DFT results

[r2SCAN] Fe1 Na2 O4 Tl1 in P2/m, neutral oxygen vacancy (6-fold site), 32-atom supercell, referenced to the pure elements: formation enthalpy = 2.54 eV
[MACE-MPA-0 (machine-learned potential)] Al8 Co1 Sc2 in P4/mmm, neutral aluminum self-interstitial, 33-atom supercell, referenced to the pure elements: formation enthalpy = 0.94 eV
[rSCAN] As1 Nb1 O4 in Pc, neutral oxygen vacancy (site 1 of 4), 24-atom supercell, referenced to the pure elements (remark: doubtful: it includes the strain energy of another functional's geometry): formation enthalpy = 4.26 eV
[PBEsol] Au1 La2 Pt4 Sn3 in P-4m2, neutral platinum antisite on the lanthanum site, 30-atom supercell, referenced to the pure elements: formation enthalpy = 3.83 eV
[r2SCAN] ZrIr7 in Fm-3m, neutral Ir vacancy (next to 12 Ir), 32-atom cell, Ir-rich (remark: doubtful): formation enthalpy = 2.63 eV
[GAM] As3 Bi4 in R-3m, neutral bismuth vacancy (6-fold site), in the bismuth-rich limit, using a cell of 28 atoms (remark: doubtful: it includes the strain energy of another functional's geometry): formation enthalpy = -0.80 eV
[r2SCAN] Nb3 Ru1 in P4/mmm, neutral niobium vacancy (next to 4 Nb and 4 Ru), in the ruthenium-rich limit, using a cell of 32 atoms: formation enthalpy = 3.41 eV
[LDA] Ga5AlAs5Sb in Pm, neutral Al-on-Ga antisite (site 1 of 5), 24-atom cell, from the pure elements (remark: doubtful: it includes the strain energy of another functional's geometry): formation enthalpy = -0.27 eV